First-principles data

ωB97X-D3(BJ) predicts that gaseous Y(iPr)Cl2⁺ (doublet, cation of: dichloro(isopropyl)yttrium) has a Hirshfeld charge on the Y atom of 0.91 e, a Hirshfeld charge on the isopropyl ligand of 0.52 e, a Hirshfeld charge on each Cl atom of -0.21 e, a Hirshfeld spin population on the Y atom of 0.12, a Hirshfeld spin population on the isopropyl ligand of 0.86 and a Hirshfeld spin population on each Cl atom of 0.01.